Relaxed structures from a DFT study of these cases:
- tricarbonyl(trimethylenemethane)ruthenium adsorbed on a full inhibitor layer of aniline (bound by aniline → C6H6N* + ½ H2; 3.5 per nm²) on W(110), with half a layer of O in threefold hollows (2×1)
- the reaction Ru(tmm)(CO)3 → Ru(tmm)(CO)2* + CO* (Ru(tmm)(CO)3 = tricarbonyl(trimethylenemethane)ruthenium) at a full inhibitor layer of aniline (bound by aniline → C6H6N* + ½ H2; 3.5 per nm²) on W(110), with half a layer of O in threefold hollows (2×1)
- tricarbonyl(trimethylenemethane)ruthenium adsorbed on a full inhibitor layer of aniline (bound by aniline → C6H6N* + ½ H2; 3.5 per nm²), less one molecule per cell, on W(110), with half a layer of O in threefold hollows (2×1)

They can include metastable forms and reference structures, such as a clean host or a free molecule. Learned potentials proposed many of the starting structures, and made any amorphous part.

A slab (C43H42N6O15RuW96), relaxed in r2SCAN+rVV10 with the first 48 atoms held:
203
Lattice="13.7798 0 0 -3.9889 12.308 0 0 0 30" pbc="T T F"
W 4.714 0.513 6
W 11.604 0.513 6
W 0.363 1.538 6
W 7.253 1.538 6
W 2.901 2.564 6
W 9.791 2.564 6
W 5.439 3.59 6
W 12.329 3.59 6
W 1.088 4.615 6
W 7.978 4.615 6
W 3.626 5.641 6
W 10.516 5.641 6
W -0.725 6.667 6
W 6.165 6.667 6
W 1.813 7.692 6
W 8.703 7.692 6
W -2.538 8.718 6
W 4.351 8.718 6
W 0 9.744 6
W 6.89 9.744 6
W 2.538 10.77 6
W 9.428 10.77 6
W -1.813 11.795 6
W 5.077 11.795 6
W 0 0 8.235
W 6.89 0 8.235
W 2.538 1.026 8.235
W 9.428 1.026 8.235
W 5.077 2.051 8.235
W 11.967 2.051 8.235
W 0.725 3.077 8.235
W 7.615 3.077 8.235
W 3.264 4.103 8.235
W 10.154 4.103 8.235
W -1.088 5.128 8.235
W 5.802 5.128 8.235
W 1.45 6.154 8.235
W 8.34 6.154 8.235
W 3.989 7.18 8.235
W 10.879 7.18 8.235
W -0.363 8.205 8.235
W 6.527 8.205 8.235
W 2.176 9.231 8.235
W 9.066 9.231 8.235
W -2.176 10.257 8.235
W 4.714 10.257 8.235
W 0.363 11.282 8.235
W 7.253 11.282 8.235
W 4.716 0.513 10.469
W 11.605 0.514 10.469
W 0.356 1.529 10.49
W 7.245 1.529 10.491
W 2.879 2.564 10.456
W 9.768 2.564 10.456
W 5.427 3.595 10.489
W 12.317 3.595 10.488
W 1.089 4.616 10.469
W 7.979 4.616 10.469
W 3.619 5.632 10.491
W 10.509 5.632 10.49
W -0.748 6.667 10.455
W 6.142 6.667 10.456
W 1.802 7.698 10.488
W 8.691 7.698 10.488
W -2.537 8.719 10.468
W 4.353 8.719 10.469
W -0.007 9.735 10.49
W 6.883 9.735 10.49
W 2.516 10.77 10.456
W 9.406 10.77 10.455
W -1.825 11.801 10.488
W 5.064 11.801 10.489
W 4.96 2.166 12.613
W 11.848 2.167 12.611
W 1.333 6.269 12.611
W 8.223 6.27 12.612
W -2.293 10.373 12.611
W 4.597 10.372 12.613
W 2.564 1.014 12.683
W 9.453 1.015 12.684
W 0.775 3.065 12.749
W -1.062 5.118 12.683
W 5.827 5.117 12.683
W 10.929 7.167 12.745
W 2.202 9.219 12.683
W 9.091 9.221 12.681
W 7.302 11.271 12.748
W 6.802 0.016 12.758
W 13.692 0.015 12.754
W 7.665 3.065 12.75
W 3.174 4.118 12.758
W 10.066 4.118 12.757
W 4.04 7.167 12.751
W -0.451 8.223 12.753
W 6.44 8.224 12.754
W 0.414 11.271 12.75
O 0.971 1.323 13.885
O 7.862 1.325 13.889
O -0.894 3.413 13.862
O 5.995 3.413 13.864
O 4.235 5.426 13.888
O 11.125 5.429 13.886
O 2.371 7.515 13.863
O 9.263 7.517 13.859
O 0.609 9.528 13.885
O 7.501 9.532 13.886
O -1.256 11.618 13.863
O 5.634 11.619 13.862
N 1.902 3.876 14.49
N 8.795 3.882 14.483
N -1.724 7.988 14.48
N 5.174 7.981 14.484
N 1.547 12.075 14.488
N 8.433 12.086 14.483
H 4.938 0.529 14.817
H 11.819 0.539 14.803
H 1.297 4.633 14.814
H 8.197 4.647 14.806
H -2.331 8.745 14.802
H 4.572 8.737 14.817
H 4.364 3.273 15.41
H 11.26 3.255 15.392
H 0.742 7.338 15.361
H 7.665 7.475 15.384
H -2.885 11.436 15.384
H 4.016 11.464 15.395
C 2.235 3.077 15.631
C 9.13 3.099 15.636
C -1.387 7.198 15.624
C 5.547 7.198 15.626
C 1.888 11.281 15.632
C 8.764 11.302 15.635
C 3.562 2.786 15.95
C -0.063 6.878 15.92
C 6.887 6.964 15.936
C 3.215 10.989 15.946
C 10.087 10.987 15.947
C 10.455 2.797 15.952
H 0.181 2.774 16.159
H 7.076 2.853 16.193
H 3.512 6.823 16.177
H 10.344 6.961 16.199
H -0.164 10.999 16.178
H 6.71 11.074 16.197
C 1.209 2.542 16.414
C 8.103 2.611 16.447
C 4.551 6.635 16.426
C 11.37 6.707 16.439
C 0.865 10.766 16.432
C 7.735 10.823 16.45
C 3.854 1.915 16.997
C 10.741 1.964 17.032
C 0.227 6.02 16.979
C 7.224 6.126 16.997
C 3.509 10.137 17.011
C 10.369 10.152 17.027
H 4.889 1.692 17.236
H 1.262 5.77 17.191
H 8.27 5.948 17.226
H 4.545 9.913 17.245
H 11.775 1.733 17.269
H -2.378 9.91 17.259
C 1.507 1.676 17.458
C 8.395 1.789 17.526
C 4.894 5.807 17.485
C 11.668 5.862 17.499
C 1.165 9.927 17.495
C 8.024 10 17.528
C 2.83 1.342 17.741
C 9.715 1.446 17.811
C -0.793 5.497 17.762
C 6.231 5.532 17.763
C 2.488 9.592 17.777
C 9.341 9.644 17.81
H 0.7 1.236 18.034
H 7.588 1.397 18.135
H 4.117 5.349 18.084
H 10.864 5.461 18.107
H 0.361 9.508 18.09
H 7.216 9.61 18.137
H 3.062 0.645 18.538
H 9.94 0.787 18.642
H -0.564 4.819 18.576
H 6.496 4.866 18.576
H 2.721 8.921 18.596
H 9.562 8.983 18.64
H 2.179 3.959 18.859
H 2.056 5.71 19.426
C 2.135 4.66 19.685
O 5.552 2.434 19.78
C 4.835 3.13 20.339
H 1.908 2.134 20.492
C 1.583 4.23 20.932
O 5.164 6.883 20.98
C 4.617 5.886 21.11
C 1.864 2.873 21.282
Ru 3.631 4.257 21.305
H 1.616 6.229 21.775
C 1.704 5.173 22
H 1.574 2.516 22.262
C 4.284 3.799 23.043
H 1.413 4.873 22.999
O 4.637 3.521 24.095

A slab (C43H42N6O15RuW96), relaxed in r2SCAN+rVV10 with the first 48 atoms held:
203
Lattice="13.7798 0 0 -3.9889 12.308 0 0 0 30" pbc="T T F"
W 4.714 0.513 6
W 11.604 0.513 6
W 0.363 1.538 6
W 7.253 1.538 6
W 2.901 2.564 6
W 9.791 2.564 6
W 5.439 3.59 6
W 12.329 3.59 6
W 1.088 4.615 6
W 7.978 4.615 6
W 3.626 5.641 6
W 10.516 5.641 6
W -0.725 6.667 6
W 6.165 6.667 6
W 1.813 7.692 6
W 8.703 7.692 6
W -2.538 8.718 6
W 4.351 8.718 6
W 0 9.744 6
W 6.89 9.744 6
W 2.538 10.77 6
W 9.428 10.77 6
W -1.813 11.795 6
W 5.077 11.795 6
W 0 0 8.235
W 6.89 0 8.235
W 2.538 1.026 8.235
W 9.428 1.026 8.235
W 5.077 2.051 8.235
W 11.967 2.051 8.235
W 0.725 3.077 8.235
W 7.615 3.077 8.235
W 3.264 4.103 8.235
W 10.154 4.103 8.235
W -1.088 5.128 8.235
W 5.802 5.128 8.235
W 1.45 6.154 8.235
W 8.34 6.154 8.235
W 3.989 7.18 8.235
W 10.879 7.18 8.235
W -0.363 8.205 8.235
W 6.527 8.205 8.235
W 2.176 9.231 8.235
W 9.066 9.231 8.235
W -2.176 10.257 8.235
W 4.714 10.257 8.235
W 0.363 11.282 8.235
W 7.253 11.282 8.235
W 4.715 0.514 10.469
W 11.605 0.514 10.469
W 0.355 1.529 10.491
W 7.245 1.529 10.49
W 2.878 2.564 10.456
W 9.768 2.564 10.455
W 5.427 3.595 10.487
W 12.318 3.595 10.488
W 1.089 4.616 10.469
W 7.979 4.617 10.468
W 3.619 5.632 10.49
W 10.509 5.632 10.49
W -0.748 6.667 10.457
W 6.142 6.667 10.455
W 1.801 7.698 10.489
W 8.691 7.698 10.488
W -2.537 8.719 10.47
W 4.352 8.719 10.469
W -0.008 9.735 10.491
W 6.883 9.735 10.49
W 2.515 10.77 10.456
W 9.406 10.77 10.457
W -1.826 11.801 10.489
W 5.065 11.801 10.488
W 4.957 2.168 12.611
W 11.848 2.168 12.61
W 1.332 6.27 12.612
W 8.221 6.271 12.61
W -2.295 10.373 12.612
W 4.594 10.373 12.61
W 2.562 1.015 12.684
W 9.453 1.015 12.682
W 7.664 3.065 12.745
W -1.063 5.117 12.683
W 5.826 5.119 12.681
W 4.038 7.168 12.748
W 2.199 9.221 12.684
W 9.091 9.22 12.683
W 7.302 11.271 12.749
W 6.801 0.016 12.756
W 13.69 0.016 12.76
W 0.776 3.065 12.751
W 3.175 4.121 12.755
W 10.064 4.12 12.753
W 10.929 7.168 12.751
W -0.451 8.221 12.759
W 6.438 8.221 12.754
W 0.411 11.27 12.75
O 0.97 1.325 13.889
O 7.86 1.326 13.886
O -0.894 3.412 13.863
O 5.998 3.414 13.859
O 4.236 5.43 13.887
O 11.124 5.425 13.886
O 2.369 7.517 13.862
O 9.258 7.516 13.863
O 0.608 9.531 13.89
O 7.496 9.528 13.884
O -1.259 11.619 13.864
O 5.632 11.618 13.862
N 1.909 3.881 14.484
N 8.791 3.886 14.48
N -1.717 7.973 14.489
N 5.169 7.984 14.483
N 1.542 12.089 14.483
N 8.43 12.08 14.492
H 4.933 0.546 14.804
H 11.815 0.529 14.819
H 1.308 4.64 14.814
H 8.183 4.643 14.803
H -2.314 8.736 14.817
H 4.566 8.745 14.803
H 11.257 3.236 15.361
H 4.398 3.361 15.383
H 7.63 7.319 15.38
H 0.754 7.375 15.4
H 4.006 11.448 15.388
H -2.886 11.484 15.412
C 2.279 3.101 15.628
C 9.128 3.093 15.623
C -1.375 7.18 15.633
C 5.499 7.199 15.635
C 1.875 11.307 15.637
C 8.765 11.277 15.63
C 10.453 2.773 15.917
C 3.617 2.86 15.939
C 6.82 6.876 15.945
C 10.093 10.99 15.948
C -0.046 6.897 15.951
C 3.199 10.998 15.951
H 0.241 2.746 16.184
H 7.079 2.855 16.198
H 10.354 6.887 16.174
H 3.444 6.986 16.203
H 6.712 10.965 16.155
H -0.179 11.079 16.202
C 1.279 2.552 16.434
C 8.106 2.599 16.437
C 11.384 6.661 16.431
C 7.74 10.733 16.409
C 4.468 6.728 16.453
C 0.847 10.83 16.453
C 10.743 1.909 16.971
C 3.949 2.027 17.006
C 0.251 6.05 17.017
C 7.098 6.04 17.025
C 10.387 10.109 16.988
C 3.482 10.167 17.034
H 11.778 1.659 17.182
H 4.993 1.843 17.235
H -2.357 9.888 17.226
H 1.287 5.832 17.255
H 8.13 5.791 17.255
H 4.515 9.93 17.269
C 8.04 9.859 17.444
C 1.617 1.729 17.498
C 8.404 1.75 17.492
C 11.687 5.825 17.496
C 4.754 5.904 17.531
C 1.136 10.01 17.534
C 9.364 9.526 17.725
C 2.952 1.447 17.779
C 9.723 1.383 17.752
C -0.769 5.5 17.783
C 6.069 5.539 17.811
C 2.454 9.659 17.818
H 7.235 9.41 18.016
H 0.836 1.282 18.103
H 7.6 1.345 18.098
H 10.884 5.402 18.09
H 3.944 5.52 18.142
H 0.329 9.628 18.147
H 9.598 8.82 18.514
H 9.952 0.7 18.562
H 3.212 0.786 18.597
H -0.534 4.832 18.604
H 6.287 4.878 18.641
H 2.677 9.003 18.651
H 8.708 12.145 18.83
H 12.528 1.576 19.42
C 12.627 0.525 19.666
O -1.693 10.671 19.776
C -2.426 11.348 20.339
H 8.45 10.291 20.435
C 12.063 0.066 20.898
O 1.807 2.788 21.023
C 1.278 1.781 21.137
C 8.378 11.018 21.234
Ru 0.323 0.13 21.303
H 12.039 2.053 21.767
C 12.147 0.997 21.98
H 8.079 10.641 22.205
H 11.847 0.677 22.969
C -3.022 11.967 23.042
O -2.679 11.682 24.095

A slab (C37H36N5O15RuW96), relaxed in r2SCAN+rVV10 with the first 48 atoms held:
190
Lattice="13.7798 0 0 -3.9889 12.308 0 0 0 27.5" pbc="T T F"
W 4.714 0.513 6
W 11.604 0.513 6
W 0.363 1.538 6
W 7.253 1.538 6
W 2.901 2.564 6
W 9.791 2.564 6
W 5.439 3.59 6
W 12.329 3.59 6
W 1.088 4.615 6
W 7.978 4.615 6
W 3.626 5.641 6
W 10.516 5.641 6
W -0.725 6.667 6
W 6.165 6.667 6
W 1.813 7.692 6
W 8.703 7.692 6
W -2.538 8.718 6
W 4.351 8.718 6
W 0 9.744 6
W 6.89 9.744 6
W 2.538 10.77 6
W 9.428 10.77 6
W -1.813 11.795 6
W 5.077 11.795 6
W 0 0 8.235
W 6.89 0 8.235
W 2.538 1.026 8.235
W 9.428 1.026 8.235
W 5.077 2.051 8.235
W 11.967 2.051 8.235
W 0.725 3.077 8.235
W 7.615 3.077 8.235
W 3.264 4.103 8.235
W 10.154 4.103 8.235
W -1.088 5.128 8.235
W 5.802 5.128 8.235
W 1.45 6.154 8.235
W 8.34 6.154 8.235
W 3.989 7.18 8.235
W 10.879 7.18 8.235
W -0.363 8.205 8.235
W 6.527 8.205 8.235
W 2.176 9.231 8.235
W 9.066 9.231 8.235
W -2.176 10.257 8.235
W 4.714 10.257 8.235
W 0.363 11.282 8.235
W 7.253 11.282 8.235
W -0.739 6.666 10.443
W -2.55 8.728 10.447
W 4.712 0.507 10.47
W 11.603 0.513 10.469
W 0.352 1.528 10.493
W 7.245 1.531 10.492
W 2.875 2.563 10.459
W 9.772 2.573 10.463
W 5.428 3.593 10.491
W 12.317 3.601 10.494
W 1.088 4.613 10.474
W 7.981 4.62 10.473
W 3.616 5.631 10.494
W 10.517 5.649 10.505
W 6.137 6.665 10.455
W 1.813 7.691 10.488
W 8.683 7.705 10.486
W 4.349 8.718 10.47
W -0.012 9.734 10.482
W 6.881 9.735 10.491
W 2.514 10.765 10.457
W 9.406 10.771 10.465
W -1.828 11.798 10.493
W 5.064 11.802 10.489
W 4.954 2.167 12.616
W 11.853 2.162 12.609
W 1.338 6.267 12.623
W 8.206 6.26 12.609
W -0.467 8.267 12.644
W -2.282 10.326 12.646
W 4.594 10.366 12.612
W 6.801 0.012 12.748
W 2.555 1.004 12.683
W 9.454 1.015 12.685
W -1.058 5.141 12.698
W 5.825 5.114 12.687
W 10.928 7.165 12.692
W 2.201 9.217 12.697
W 9.097 9.212 12.69
W 13.684 0.011 12.755
W 0.763 3.068 12.755
W 7.674 3.072 12.757
W 3.175 4.114 12.757
W 10.07 4.116 12.79
W 4.033 7.167 12.751
W 6.442 8.223 12.752
W 0.405 11.264 12.754
W 7.297 11.265 12.751
O 9.299 7.497 13.844
O 0.97 1.321 13.886
O 7.856 1.317 13.881
O -0.911 3.422 13.871
O 5.996 3.406 13.863
O 4.237 5.432 13.892
O 11.112 5.51 13.893
O 2.349 7.513 13.867
O 0.561 9.495 13.877
O 7.505 9.522 13.89
O -1.267 11.612 13.869
O 5.624 11.615 13.864
N 1.904 3.871 14.475
N 8.811 3.851 14.514
N 5.169 8.004 14.472
N 1.523 12.13 14.462
N 8.411 12.092 14.472
H 4.9 0.601 14.722
H 11.791 0.55 14.774
H 8.228 4.623 14.842
H 1.332 4.659 14.788
H 4.557 8.764 14.776
H 7.633 7.281 15.347
H 3.946 11.242 15.31
H 11.237 3.036 15.379
H 4.375 3.636 15.523
H -2.908 11.699 15.503
C 5.501 7.248 15.641
C 9.106 3.039 15.656
C 2.288 3.139 15.656
C 8.756 11.356 15.659
C 1.841 11.473 15.688
H 11.249 7.383 15.83
C 6.815 6.887 15.936
C 10.41 2.648 15.96
C 3.129 11.03 15.989
H 0.281 2.506 16.066
C 3.618 3.094 16.074
H 12.011 5.029 16.069
H -1.331 8.752 16.131
H 6.707 10.915 16.107
C 10.082 11.217 16.063
H 7.044 2.91 16.218
C -0.472 6.764 16.188
C -1.558 7.694 16.192
H 3.456 7.147 16.25
C 1.307 2.495 16.415
C -0.827 5.403 16.447
C 7.735 10.798 16.433
H -0.169 11.687 16.407
C 8.056 2.61 16.471
C 4.471 6.855 16.496
H -0.039 4.675 16.594
C 0.829 11.329 16.641
C 0.714 7.209 16.849
H 0.997 8.252 16.781
C 10.654 1.805 17.043
C 7.082 6.086 17.045
H 1.521 6.495 16.981
C 3.959 2.402 17.233
C 3.389 10.413 17.21
C -3.398 10.505 17.222
H 11.672 1.509 17.274
H 8.105 5.812 17.273
H 4.396 10.075 17.431
C 8.305 1.77 17.545
H -2.365 10.419 17.54
C 1.654 1.818 17.576
H 4.995 2.38 17.553
C 4.744 6.07 17.606
C 8.044 10.08 17.578
C 9.603 1.353 17.829
C 6.05 5.665 17.874
C 1.105 10.751 17.871
C 2.982 1.764 17.987
C 9.37 9.925 17.975
H 0.885 1.315 18.151
H 7.478 1.414 18.151
Ru -1.038 6.771 18.194
H 7.247 9.626 18.158
C 2.382 10.272 18.156
H 3.933 5.752 18.252
H 0.318 10.67 18.609
H 9.793 0.686 18.661
H 6.265 5.04 18.733
C 11.004 6.131 18.668
H 3.252 1.228 18.889
O 9.973 5.706 18.928
H 9.61 9.364 18.871
H 2.588 9.806 19.112
C -1.114 8.34 19.279
C -0.047 5.687 19.417
O -1.214 9.27 19.943
O 0.582 5.026 20.106

A slab (C37H36N5O15RuW96), relaxed in r2SCAN+rVV10 with the first 48 atoms held:
190
Lattice="13.7798 0 0 -3.9889 12.308 0 0 0 27.5" pbc="T T F"
W 4.714 0.513 6
W 11.604 0.513 6
W 0.363 1.538 6
W 7.253 1.538 6
W 2.901 2.564 6
W 9.791 2.564 6
W 5.439 3.59 6
W 12.329 3.59 6
W 1.088 4.615 6
W 7.978 4.615 6
W 3.626 5.641 6
W 10.516 5.641 6
W -0.725 6.667 6
W 6.165 6.667 6
W 1.813 7.692 6
W 8.703 7.692 6
W -2.538 8.718 6
W 4.351 8.718 6
W 0 9.744 6
W 6.89 9.744 6
W 2.538 10.77 6
W 9.428 10.77 6
W -1.813 11.795 6
W 5.077 11.795 6
W 0 0 8.235
W 6.89 0 8.235
W 2.538 1.026 8.235
W 9.428 1.026 8.235
W 5.077 2.051 8.235
W 11.967 2.051 8.235
W 0.725 3.077 8.235
W 7.615 3.077 8.235
W 3.264 4.103 8.235
W 10.154 4.103 8.235
W -1.088 5.128 8.235
W 5.802 5.128 8.235
W 1.45 6.154 8.235
W 8.34 6.154 8.235
W 3.989 7.18 8.235
W 10.879 7.18 8.235
W -0.363 8.205 8.235
W 6.527 8.205 8.235
W 2.176 9.231 8.235
W 9.066 9.231 8.235
W -2.176 10.257 8.235
W 4.714 10.257 8.235
W 0.363 11.282 8.235
W 7.253 11.282 8.235
W 2.512 10.767 10.448
W 4.712 0.52 10.466
W 11.604 0.507 10.466
W 0.353 1.529 10.489
W 7.244 1.526 10.488
W 2.876 2.575 10.451
W 9.772 2.561 10.455
W 5.421 3.592 10.489
W 12.316 3.595 10.496
W 1.085 4.619 10.476
W 7.97 4.604 10.455
W 3.611 5.636 10.495
W 10.504 5.626 10.483
W -0.742 6.672 10.467
W 6.138 6.666 10.45
W 1.797 7.698 10.496
W 8.683 7.697 10.488
W -2.541 8.723 10.488
W 4.357 8.714 10.461
W -0.021 9.743 10.503
W 6.889 9.727 10.488
W 9.419 10.762 10.485
W -1.816 11.821 10.476
W 5.069 11.795 10.475
W 4.949 2.17 12.622
W 11.849 2.159 12.62
W 8.195 6.232 12.583
W 1.337 6.286 12.636
W 4.607 10.365 12.588
W 6.814 0.03 12.72
W 13.687 0.06 12.737
W 2.557 1.007 12.678
W 9.448 1.016 12.672
W 0.767 3.064 12.746
W -1.06 5.135 12.697
W 5.815 5.107 12.682
W 10.875 7.068 12.698
W 4.054 7.177 12.741
W 2.205 9.225 12.668
W 9.108 9.219 12.739
W -2.239 10.356 12.68
W 7.654 3.072 12.752
W 3.179 4.118 12.751
W 10.05 4.094 12.758
W 6.461 8.238 12.768
W -0.514 8.253 12.82
W 0.406 11.272 12.753
W 7.303 11.251 12.752
O 9.203 7.392 13.839
O 2.39 7.529 13.848
O 5.618 11.62 13.837
O 0.984 1.338 13.895
O 7.863 1.32 13.873
O -0.906 3.413 13.862
O 5.981 3.408 13.872
O 4.228 5.438 13.884
O 11.105 5.423 13.89
O 7.499 9.544 13.937
O 0.659 9.573 13.894
O -1.219 11.673 13.906
C -2.128 8.566 14.196
O 10.6 9.495 14.305
N 1.872 3.948 14.438
N 1.548 12.204 14.444
N 8.336 12.224 14.421
N 8.794 3.861 14.483
N 5.187 7.971 14.48
H 11.69 0.704 14.614
H 4.893 0.661 14.669
H 1.283 4.751 14.682
H 8.229 4.649 14.806
H 4.602 8.745 14.786
H 3.479 10.37 14.973
H 11.266 3.281 15.387
H 7.603 7.086 15.368
H 4.296 3.809 15.625
H -0.511 5.246 15.554
H 1.325 6.985 15.622
C 9.141 3.102 15.651
C 2.2 3.332 15.7
C 5.475 7.206 15.657
C 8.545 11.638 15.729
C 2.006 11.732 15.706
H -3.144 12.116 15.848
C 3.013 10.781 15.864
H 6.476 11.093 15.902
C 10.472 2.845 15.979
C 6.759 6.765 15.964
H 0.162 2.78 16.065
Ru -1.341 7.975 16.093
H 7.091 2.826 16.213
C 3.5 3.353 16.199
H 3.423 7.253 16.274
C -0.953 5.752 16.402
C 7.437 11.113 16.4
C 9.781 11.694 16.362
C 8.125 2.63 16.481
C 1.166 2.797 16.471
C 4.421 6.914 16.525
C 0.822 7.411 16.476
C -1.121 9.806 16.464
C 10.61 7.851 16.558
H 4.62 0.688 16.755
O -0.981 10.882 16.839
H 12.005 5.226 16.873
C 1.429 12.271 16.858
O 9.555 7.735 16.989
H 1.359 8.192 17.003
C 10.781 2.09 17.108
C 6.971 5.994 17.107
C 3.423 10.37 17.124
C -0.151 6.641 17.178
H 4.21 9.628 17.214
H 7.976 5.666 17.345
H 11.819 1.889 17.351
C 3.754 2.851 17.472
C 8.441 1.891 17.612
C 1.432 2.292 17.735
C 4.642 6.167 17.67
C 7.568 10.643 17.696
C 9.895 11.239 17.674
C 9.767 1.605 17.922
H 4.764 2.895 17.862
C 5.918 5.688 17.957
C 1.826 11.854 18.117
H 7.644 1.51 18.237
C 2.728 2.318 18.241
C -0.857 7.365 18.186
H 6.705 10.228 18.204
H -2.928 11.306 18.173
H 0.625 1.872 18.323
H 3.809 5.937 18.324
C 8.798 10.713 18.342
C 2.828 10.899 18.262
H -1.686 6.888 18.695
H -0.338 8.141 18.736
H 10.007 1.005 18.792
H 6.093 5.095 18.847
H 1.34 12.276 18.99
H 2.932 1.928 19.232
H 3.143 10.575 19.247
H 8.902 10.354 19.359

A slab (C37H36N5O15RuW96), relaxed in r2SCAN+rVV10 with the first 48 atoms held:
190
Lattice="13.7798 0 0 -3.9889 12.308 0 0 0 27.5" pbc="T T F"
W 4.714 0.513 6
W 11.604 0.513 6
W 0.363 1.538 6
W 7.253 1.538 6
W 2.901 2.564 6
W 9.791 2.564 6
W 5.439 3.59 6
W 12.329 3.59 6
W 1.088 4.615 6
W 7.978 4.615 6
W 3.626 5.641 6
W 10.516 5.641 6
W -0.725 6.667 6
W 6.165 6.667 6
W 1.813 7.692 6
W 8.703 7.692 6
W -2.538 8.718 6
W 4.351 8.718 6
W 0 9.744 6
W 6.89 9.744 6
W 2.538 10.77 6
W 9.428 10.77 6
W -1.813 11.795 6
W 5.077 11.795 6
W 0 0 8.235
W 6.89 0 8.235
W 2.538 1.026 8.235
W 9.428 1.026 8.235
W 5.077 2.051 8.235
W 11.967 2.051 8.235
W 0.725 3.077 8.235
W 7.615 3.077 8.235
W 3.264 4.103 8.235
W 10.154 4.103 8.235
W -1.088 5.128 8.235
W 5.802 5.128 8.235
W 1.45 6.154 8.235
W 8.34 6.154 8.235
W 3.989 7.18 8.235
W 10.879 7.18 8.235
W -0.363 8.205 8.235
W 6.527 8.205 8.235
W 2.176 9.231 8.235
W 9.066 9.231 8.235
W -2.176 10.257 8.235
W 4.714 10.257 8.235
W 0.363 11.282 8.235
W 7.253 11.282 8.235
W -0.739 6.666 10.443
W -2.551 8.727 10.448
W 4.713 0.507 10.47
W 11.602 0.514 10.468
W 0.352 1.527 10.492
W 7.244 1.532 10.491
W 2.875 2.562 10.458
W 9.772 2.574 10.462
W 5.428 3.593 10.489
W 12.318 3.601 10.492
W 1.088 4.613 10.473
W 7.979 4.621 10.472
W 3.616 5.632 10.493
W 10.516 5.649 10.504
W 6.136 6.666 10.457
W 1.814 7.691 10.488
W 8.682 7.705 10.487
W 4.35 8.718 10.472
W -0.012 9.734 10.481
W 6.881 9.734 10.491
W 2.514 10.765 10.459
W 9.406 10.771 10.465
W -1.827 11.797 10.493
W 5.063 11.802 10.489
W 4.953 2.166 12.613
W 11.85 2.165 12.606
W 1.338 6.268 12.622
W 8.204 6.263 12.609
W -0.468 8.267 12.639
W -2.283 10.326 12.648
W 4.593 10.367 12.612
W 2.555 1 12.684
W 9.451 1.018 12.682
W 0.763 3.06 12.75
W -1.055 5.141 12.695
W 5.822 5.113 12.686
W 10.927 7.165 12.694
W 2.202 9.215 12.697
W 9.094 9.213 12.691
W 7.294 11.265 12.746
W 6.799 0.015 12.752
W 13.685 0.01 12.753
W 7.673 3.073 12.755
W 3.175 4.112 12.752
W 10.071 4.119 12.785
W 4.034 7.167 12.759
W 6.439 8.222 12.761
W 0.407 11.267 12.757
O 9.295 7.498 13.843
O 0.968 1.317 13.885
O 7.857 1.322 13.884
O -0.907 3.422 13.869
O 5.997 3.405 13.862
O 4.233 5.424 13.891
O 11.116 5.504 13.886
O 2.342 7.51 13.874
O 0.56 9.498 13.869
O 7.503 9.528 13.896
O -1.269 11.608 13.872
O 5.625 11.619 13.861
N 1.909 3.856 14.468
N 8.802 3.873 14.505
N 5.17 7.983 14.488
N 1.531 12.111 14.475
N 8.4 12.112 14.461
H 11.783 0.58 14.741
H 4.914 0.576 14.761
H 1.315 4.628 14.772
H 8.214 4.644 14.827
H 4.571 8.748 14.806
H 3.988 11.326 15.306
H 11.251 3.178 15.391
H 7.647 7.359 15.381
H 4.386 3.449 15.456
H -2.944 11.596 15.52
C 2.271 3.11 15.642
C 5.516 7.212 15.646
C 9.122 3.083 15.657
C 1.871 11.41 15.674
C 8.7 11.392 15.666
C 10.441 2.757 15.973
C 3.606 2.95 16.015
C 6.844 6.912 15.953
C 3.18 11.021 15.958
H 0.234 2.649 16.116
H 6.624 11.096 16.103
C 10.011 11.183 16.088
H 7.064 2.867 16.208
H 0.557 5.686 16.234
C -1.303 6.797 16.213
H 3.466 6.983 16.231
H 0.426 8.113 16.157
C 1.266 2.543 16.428
H -0.967 4.654 16.389
C -0.506 5.632 16.444
C -0.622 8.033 16.421
H -1.19 8.954 16.371
C 7.638 10.925 16.446
H -0.153 11.455 16.379
C 8.086 2.614 16.468
C 4.496 6.741 16.476
C 0.862 11.143 16.603
H 10.63 5.774 16.668
C 11.143 6.728 16.72
H 10.522 7.616 16.679
C 7.138 6.099 17.047
C 10.716 1.938 17.066
C 3.928 2.203 17.145
C 3.464 10.324 17.13
H 11.745 1.689 17.307
H 8.174 5.877 17.283
H 4.487 10.026 17.338
C 10.251 10.5 17.278
H 4.968 2.086 17.427
C 1.594 1.809 17.559
C 8.368 1.8 17.555
C 4.797 5.939 17.566
C 7.888 10.236 17.621
H -2.508 10.368 17.619
C 6.119 5.599 17.845
C 1.158 10.474 17.781
C 9.682 1.447 17.852
C 2.927 1.626 17.916
C 2.457 10.045 18.044
C 9.197 10.018 18.043
H 0.806 1.358 18.152
H 7.555 1.417 18.162
H 3.996 5.565 18.191
H 7.059 9.861 18.212
Ru -1.012 6.802 18.275
H 0.366 10.27 18.493
H 9.897 0.8 18.694
H 6.351 4.96 18.689
H 3.182 1.041 18.792
C 0.766 6.834 18.972
H 2.682 9.507 18.957
H 9.39 9.488 18.967
C -1.662 5.318 19.294
O 1.848 6.834 19.349
C -1.686 8.19 19.398
O 11.721 4.405 19.857
O -2.063 9.042 20.067
